rhombohedral RhCu<sub>5</sub> (R32), V<sub>Rh</sub><sup>×</sup> defect, 24-atom supercell / DFT-LDA / density of states within about 0.4 eV of the Fermi level 0.472 states/eV per atom